Computed values

| Compound | System | Method | Remark | Energy difference from the wurtzite film, E − E_film(wurtzite) [meV per formula unit] |
|---|---|---|---|---|
| Zn/Si co-substituted AlN in the layered hexagonal phase, kept flat, with cation-site fractions of 16.7% and 16.7%, respectively | Al₃₂Zn₈Si₈N₄₈ SQS supercell, one configuration, coherent with wurtzite (0001) at -2% biaxial strain | LDA | not checked against measurements | 620.7 |
| Zn/Hf co-substituted AlN in the layered hexagonal phase, kept flat, with cation-site fractions of 8.33% and 8.33%, respectively | Al₄₀Zn₄Hf₄N₄₈ SQS supercell, one configuration, coherent with wurtzite (0001) at +1% biaxial strain | PBEsol | not checked against measurements | 257.4 |
| Zn/Hf co-substituted AlN in the layered hexagonal phase, kept flat, with cation-site fractions of 16.7% and 16.7%, respectively | Al₃₂Zn₈Hf₈N₄₈ SQS supercell, one configuration, coherent with wurtzite (0001) at +3% biaxial strain | PBEsol | not checked against measurements | 120.5 |
| Mg/Ti co-substituted GaN in the layered hexagonal phase, kept flat, with cation-site fractions of 8.33% and 8.33%, respectively | Ga₄₀Mg₄Ti₄N₄₈ SQS supercell, one configuration, coherent with wurtzite (0001) at 0% biaxial strain | r2SCAN+rVV10 | not checked against measurements | 455.9 |
| layered hexagonal (held flat) AlN with Zr on 6.25% of the cation sites and compensating vacancies on 2.08% of the cation sites | clamped to the wurtzite phase's (0001) plane at +3% biaxial strain, one quasi-random Al44Zr3N48 cell | PBEsol | not checked against measurements | 111.5 |
| AlN, layered hexagonal, buckling suppressed by constraint, Si dopant on 6.25% and compensating V_cation on 2.08% of cation sites | Al₄₄Si₃N₄₈ SQS supercell, one configuration, coherent with wurtzite (0001) at -2% biaxial strain | LDA | not checked against measurements | 532.8 |
| Ca/Zr co-substituted AlN in the layered hexagonal phase, kept flat, with cation-site fractions of 16.7% and 16.7%, respectively | Al₃₂Ca₈Zr₈N₄₈ SQS supercell, one configuration, coherent with wurtzite (0001) at 0% biaxial strain | HSE06 on r2SCAN+rVV10 geometries | not checked against measurements | 305.8 |
| Ca/Si co-substituted AlN in the layered hexagonal phase, kept flat, with cation-site fractions of 16.7% and 16.7%, respectively | Al₃₂Ca₈Si₈N₄₈ SQS supercell, one configuration, coherent with wurtzite (0001) at +2% biaxial strain | r2SCAN | not checked against measurements | 373.9 |
| Zn/Zr co-substituted AlN in the layered hexagonal phase, kept flat, with cation-site fractions of 8.33% and 8.33%, respectively | Al₄₀Zn₄Zr₄N₄₈ SQS supercell, one configuration, coherent with wurtzite (0001) at +2% biaxial strain | r2SCAN | not checked against measurements | 236.6 |
| ZnO, layered hexagonal, buckling suppressed by constraint, Be dopant on 25% of cation sites | Zn₃₆Be₁₂O₄₈ SQS supercell, one configuration, coherent with wurtzite (0001) at -2% biaxial strain | r2SCAN+rVV10 | not checked against measurements | 292.0 |
| layered hexagonal (held flat) AlN with Hf on 6.25% of the cation sites and compensating vacancies on 2.08% of the cation sites | clamped to the wurtzite phase's (0001) plane at -1% biaxial strain, one quasi-random Al44Hf3N48 cell | HSE06 on r2SCAN+rVV10 geometries | not checked against measurements | 421.0 |
| Al₀.₇₅Sc₀.₂₅N, layered hexagonal, buckling suppressed by constraint, Hf dopant on 6.25% and compensating V_cation on 2.08% of cation sites | Al₃₂Sc₁₂Hf₃N₄₈ SQS supercell, one configuration, coherent with wurtzite (0001) at -2% biaxial strain | LDA | not checked against measurements | 273.1 |